DFT results

RaN₂ (space group #15) was studied in DFT-HSE06, where its mean atomic volume equals 20.2 Å3/atom.
Within HISS+SOC, SrPtAuZn (space group #160) (on the lattice of SrPtCuZn) is found to have a calculated band gap Eg of 0.00 eV.
Pt₂PdSi (space group #69) was studied in DFT-PBEsol, where its DOS within ~0.4 eV of EF equals 0.357 states/eV per atom and its maximum zone-centre vibrational frequency of the computational cell equals 372.5 1/cm.
Within r2SCAN+rVV10, ZrNi₆Si₄ (space group #187) (remark: doubtful: the average over energy may be far from the value at the Fermi level itself, and can even change the other way) is found to have a DOS within ~0.4 eV of EF of 0.477 states/eV per atom.